- 2×1-reconstructed diamond(001) surface, otherwise fully H-terminated, reaction BH2* → BH* + H* (decomposition of an adsorbed fragment; the group's H moves to a surface C atom that is bonded to its site) at the two atoms of one dimer (C-BH2 and bare C), surface cell area 1.01 nm²: r2SCAN+rVV10 (remark: this method missed its lab check on barriers; other bonds change too; the surface rearranged as it relaxed) reverse reaction barrier 0.79 eV
- baddeleyite (ZrO₂), gold at the zirconium position (Au_Zr), charge 0, spin 1/2, about C1 symmetry, nucleus: Zr with 7 O at 2.08 to 2.18 Å, 2.08 Å from the atom with the most spin: r2SCAN on HSE06 geometries (remark: this charge is never the stable one) ⁹¹Zr nuclear quadrupole coupling constant (NQCC) -40.7 MHz, net unpaired spin inside the atomic Voronoi polyhedron -0.019 electrons
- a-SiO₂ slab with a surface OH concentration of 4.1 per nm², reaction O-H* + O-Ta(NtBu)(NMe2)2* → (O)2Ta(NtBu)(NMe2)* + HNMe2 (later ligand exchange; following O-H* + Ta(NtBu)(NMe2)3 → O-Ta(NtBu)(NMe2)2* + HNMe2; the grafted Ta is bonded to one O of the surface), 1.45 nm² surface cell: rev-vdW-DF2//r2SCAN+rVV10 (remark: not checked against measurements; may be largely strain; one patch of a glass that a learned potential made) reaction energy ΔE with the products at infinite separation 0.41 eV, surface reaction energy before desorption of the gaseous product -0.38 eV, ΔE for desorption of the volatile product 0.79 eV
- HfZrO4 (space group Pc), Y on Hf's site next to a vacancy of O, polar orthorhombic phase, Hf and Zr in alternate (001) planes, charge 0, spin 1/2, on the O site with 2 Hf and 1 Zr at a mean 2.11 Å, about C1 symmetry, nucleus: Zr with 6 O at 2.03 to 2.22 Å, with the most spin: hybrid DFT (HSE06) (remark: the isotropic part is numerically unsure by about 3 MHz; the isotropic part lacks core polarization) a_iso(⁹¹Zr) -81.0 MHz
- amorphous In-Ga-Zn oxide (In:Ga:Zn = 1:2:1), O atom (bonded to 1 In and 2 Ga; 3.63 Å from the defect) at an O vacancy holding one H (charge -1; as H on metal; the missing O was bonded to 1 In, 1 Ga and 1 Zn; nearest metals Zn at 1.7 Å, Ga at 1.9 Å, In at 2.6 Å, Ga at 3.0 Å and Ga at 3.4 Å): HSE06 on r2SCAN geometries (remark: such values missed their lab check; a learned potential made the glass; it may ionize in a larger cell; metals trap two of the electrons, and in HSE06 such forms are almost never as stable as charge +1) ¹⁷O C_Q 5.45 MHz
- short-circuited TiN(111)/Al₀.₆₇Sc₀.₃₃N(0001)/TiN(111) capacitor with a wurtzite film and Ti-terminated electrodes, 8 cation planes thick, ordered alloy with zigzag chains of the rarer cation, rock-salt TiN strained to fit the film, abrupt single-domain model, with W in place of the metal of the electrode's first plane at its top interface, polarized away from the top interface, planes counted from the interface that the polarization points away from: r2SCAN+rVV10 (remark: not checked against measurements; the electrode is strained by up to 5.6%; an electrode reconstructed) average cation charge from Bader analysis in cation layer 1 2.17 e, average cation charge from Bader analysis in cation layer 2 2.23 e, average cation charge from Bader analysis in cation layer 3 2.23 e, average cation charge from Bader analysis in cation layer 4 2.23 e, average cation charge from Bader analysis in cation layer 5 2.23 e, average cation charge from Bader analysis in cation layer 6 2.23 e
- V_Ga–2H near the a-Al₂O₃/a-InGaZnO₄ interface, 2.2 angstroms inside the InGaZnO₄ (amorphous) from interface 1: HISS (remark: one site in one model; the passivant doesn't stay bonded at the defect; includes a wider rearrangement of the stack; an unsure charge correction; the same calculation in HSE06 missed its lab check) (+5/+1) charge transition level above the a-InGaZnO₄ VBM 1.73 eV, (+1/-1) charge transition level above the a-InGaZnO₄ VBM 2.14 eV
- baddeleyite-type HfO₂, interstitial copper (Cuᵢ), net charge +1 e: PBEsol (partly with r2SCAN force constants) + T-matrix (remark: not checked against measurements; the defect's scattering is probably a little low; a charged defect's resonance can depend on the cell's size; the host's anharmonic force constants fit less well than usual) f_res,min from the phonon scattering phase shifts, sharp or broad resonance 1.6 THz
- nitrided SiO₂ on the (0001) and (000-1) faces of 4H-SiC, Si atom (bonded to 2 O at 1.65 to 1.66 Å, 1 C at 2.07 Å and 1 Si at 2.46 Å; 1.4 Å from the defect's centre; 1.5 Å into the amorphous SiO2 from the interface at the C face (000-1) of 4H-SiC) at an O vacancy (charge 0; 2.3 Å into the amorphous SiO2 from the interface at the C face (000-1) of 4H-SiC) in a stack: r2SCAN ΔSCF on HSE06 geometries (remark: atoms' shifts narrowly missed their lab check; one small model of the interface; the frozen core made Si's shifts 12% too large in test molecules) Si 2p binding energy shift with respect to the same atom without the defect -0.54 eV
- NH₂/NH-terminated a-Si₃N₄ (4.3 NH₂ nm⁻², 4.3 NH nm⁻²), etch step (*N)2(*NH)Si(NH2) + HF(g) → (*N)2SiF(NH2)···*NH2 (HF adding across the Si-N back bond (to *NH), with a neighbouring group of the surface as the proton's relay), Si with initial-state bonds to N at 1.71, 1.71, 1.81 and 1.85 Å, in a 1.16 nm² cell: transition-state theory on r2SCAN+rVV10 (remark: this method missed its lab check on barriers; a higher saddle may lie on the way; its edge-sharing tetrahedra may be unusually reactive; one patch of a glass that a learned potential made; one site of one small amorphous model; the saddle covers only a later part of the step; the surface is metastable, as it has a lower form) log10 reaction rate (s⁻¹ per free site, from gas, 1 Torr, 250 °C) -4.6, log10 reaction rate (s⁻¹ per free site, from gas, 1 Torr, 600 °C) -1.8, log10 of the forward rate constant (s⁻¹) at 25 °C, starting from the adsorbed reactant -13.4, log10 of the forward rate constant (s⁻¹) at 250 °C, starting from the adsorbed reactant -1.9, log10 of the forward rate constant (s⁻¹) at 600 °C, starting from the adsorbed reactant 4.3
- a 6-atom In cluster on Ag(111), unreacted with the surface: DFT (PBEsol) (remark: the same calculation in r2SCAN+rVV10 missed its lab check; a larger cell may hold a lower, longer shape) flat-lying to heaped or upright conversion energy 0.70 eV
- (001)-oriented ferroelectric PbZr₀.₅Ti₀.₅O₃ film (P4mm) sandwiched between short-circuited rhodium-terminated RhAl(001) electrodes, 17 cation planes thick, ending in PbO, ordered alloy, CsCl-type RhAl strained to fit the film, abrupt single-domain model, planes counted from the interface that the polarization points away from: r2SCAN+rVV10 (remark: not checked against measurements; the electrode is strained by up to 5.2%) average cation charge from Bader analysis in cation layer 1 1.35 e, average cation charge from Bader analysis in cation layer 2 2.45 e, average cation charge from Bader analysis in cation layer 3 1.40 e, average cation charge from Bader analysis in cation layer 4 2.46 e, average cation charge from Bader analysis in cation layer 5 1.40 e, average cation charge from Bader analysis in cation layer 6 2.46 e
- the gas-phase silylation Ti(N(CH3)2)4 + SiH2Cl2 → Ti(N(CH3)2)3(SiHCl2) + HN(CH3)2: r2SCAN-D4//ωB97X-D3(BJ) (remark: not checked against measurements; part of the path wasn't followed, so the barrier may be higher) TS enthalpy at 298 K relative to separated reactants (singlet pathway, step 1 of 2) 49.2 kJ/mol
- gaseous 1,4-C6H4(NH2)2, name: 1,4-diaminobenzene: binary-encounter-Bethe (BEB) theory on G0W0 levels//ωB97X-D3(BJ) (remark: not checked against measurements) electron energy at which the ionization cross section peaks 72 eV
- GaF3(01-12) at its fivefold site, ligand transfer F* + HCOOH → HCOO* + HF, which hands HCOO to a top Ga atom (originally bonded to 5 F), 2.01 nm² cell: HSE06-D3(BJ)//r2SCAN+rVV10 (remark: not checked against measurements) adsorption energy before reaction (negative if bound) -1.77 eV, energy of reaction between the separated reactants and the separated products -1.06 eV, energy change from the separated reactants to the products as adsorbed, desorption not included -2.30 eV, desorption energy of the gaseous reaction product 1.24 eV
- Li/Al co-doped zinc-blende ZnO (16.7% Li and 16.7% Al, as fractions of cation sites), stress-free, Zn₃₂Li₈Al₈O₄₈ SQS supercell, one configuration: HSE06 on r2SCAN+rVV10 geometries (remark: this method missed its lab check) calculated bandgap energy (counting any defect levels) 3.0 eV